Simulation summary

Calculations on a (10-11) slab of FePt2Ni2 (R-3m, no. 166) (6.9 Å thick film) with PBEsol yield a mean NN distance of 2.450 Å, a film thickness t from the outermost nuclear positions of 5.953 Å and a separation of the closest pair of atoms of 2.364 Å.